Simulation summary

We ran HSE06 on interstitial H near the a-Al₂O₃/a-SiO₂ interface (0.3 Å from interface 2 in a-SiO₂, bonded to 1 O for q = +1 and to 1 Al for q = -1) (remark: one site in one model; a metastable level; a lower state of another sort isn't counted; the H stays a proton, with its electrons on the stack's own atoms; its depth differs with its charge; this method missed its lab check) and found that its E(0/-1) − EV, with EV of amorphous SiO₂ is 2.97 eV and its trap level (0/-1) below EC of a-SiO₂ is 4.50 eV.

When interstitial H near the a-SiO₂/a-InGaZnO₄ interface (6.0 Å from interface 2 in a-SiO₂, bonded to 1 O for q = +1 and to 1 Si for q = -1) is calculated with HSE06 (remark: one site in one model; one charge is only metastable; its depth differs with its charge; this method missed its lab check), the E(+1/-1) − EV, with EV of amorphous SiO₂ is 5.41 eV, the trap level (+1/-1) below EC of a-SiO₂ is 2.07 eV, the E(0/-1) − EV, with EV of amorphous InGaZnO₄ is 3.10 eV, the trap level (0/-1) below EC of a-InGaZnO₄ is -0.47 eV, the E(0/-1) − EV, with EV of amorphous SiO₂ is 3.85 eV and the trap level (0/-1) below EC of a-SiO₂ is 3.62 eV.

When O vacancy close to the GaN(1-100)/SiO₂ interface (layer: amorphous SiO₂, distance from interface 2: 3.5 Å, bonded atoms: 2 Si) is calculated with HSE06 (remark: one site in one model; a metastable level; this method missed its lab check), the E(+1/0) − EV, with EV of amorphous SiO₂ is 2.70 eV and the trap level (+1/0) below EC of a-SiO₂ is 4.77 eV.

We ran HSE06 on oxygen interstitial close to the SiO₂/Si₃N₄ interface (z = 2.4 Å into a-Si₃N₄ (z = 0 at interface 1), nearest bonded atoms 2 Si at q = 0 and 2 Si at q = -2) (remark: one site in one model; a metastable level; this method missed its lab check) and found that its E(-1/-2) − EV, with EV of amorphous SiO₂ is 3.90 eV and its trap level (-1/-2) below EC of a-SiO₂ is 3.58 eV.